Calculated properties

- rhombohedral KLaO2(10-14) slab in R-3m: r2SCAN surface energy γ 0.51 J/m^2
- hexagonal Fe5Si3(10-12) slab in P63/mcm: r2SCAN surface energy γ 1.80 J/m^2
- monoclinic InGa2AlO6(100) slab in Cm: r2SCAN surface energy γ 0.73 J/m^2
- cubic FeGa4(211) slab in Im-3m: r2SCAN surface energy γ 1.10 J/m^2
- tetragonal Mg16Sn7Ge8SiP32(110) slab in I-4: r2SCAN surface energy γ 0.81 J/m^2
- rhombohedral Ca3MoO6(2-1-16) slab in R3: r2SCAN+rVV10 surface energy γ 1.21 J/m^2
- tetragonal AgZn2AlSe4(110) slab in I-42m: r2SCAN+rVV10 surface energy γ 0.55 J/m^2
- orthorhombic Ag2ZnGa(111) slab in Pmm2: r2SCAN surface energy γ 0.86 J/m^2
- MoSi2-type TaNi2(110) slab, nonmagnetic calculation: r2SCAN surface energy γ 2.32 J/m^2
- TaBeZn in Imma, (011) surface: r2SCAN surface energy γ 2.35 J/m^2
- triclinic Be8Cd8Ge16BiP31(1-10) slab in P1: r2SCAN surface energy γ 0.78 J/m^2
- As4Te5Se in Cm, (010) surface: r2SCAN+rVV10 surface energy γ 0.44 J/m^2